{"compound": "rhombohedral AgLiCl2", "space_group": "R-3m, No. 166", "system": "(10-10) facet, 8.6 Å thin film", "method": "r2SCAN", "mean nearest-neighbour distance [Å]": 2.432, "film thickness t from the outermost nuclear positions [Å]": 9.085, "shortest interatomic distance d_min [Å]": 2.235}
{"compound": "monoclinic ordered GaP0.2As0.8", "space_group": "Cm, No. 8", "method": "PBE", "unit-cell parameter a [Å]": 6.980, "b [Å]": 4.030, "lattice parameter c [Å]": 16.61}
{"compound": "orthorhombic ordered Hf0.5Ti0.5Ta0.5Nb0.5B4", "space_group": "Pmmm, No. 47", "method": "SevenNet-0 (machine-learned potential)", "B0 [GPa]": 272}
{"compound": "BaNbSbO6", "space_group": "P312", "method": "r2SCAN", "enthalpy of formation [eV atom⁻¹]": -2.6}
{"compound": "SiGe3S4Se4", "space_group": "P1", "method": "PBEsol", "remark": "doubtful", "directional harmonic mean hole mass ⟨1/mh*⟩⁻¹ [m0]": 0.562}
{"compound": "chalcopyrite AgInSe2", "system": "(110) facet, 6.6 Å thin film", "method": "PBE", "mean nearest-neighbour distance [Å]": 2.582, "film thickness t from the outermost nuclear positions [Å]": 5.049, "shortest interatomic distance d_min [Å]": 2.535}
{"compound": "SiO2", "system": "(001)-oriented slab, t ≈ 9 Å, outermost O atoms replaced with Se", "method": "HSE06@PBE", "theoretical electronic band gap [eV]": 3.5}
{"compound": "ordered Hf0.75Zr0.25Se2", "system": "two-dimensional crystal", "method": "PBE", "E_vac − E_CBM [eV]": 5.0}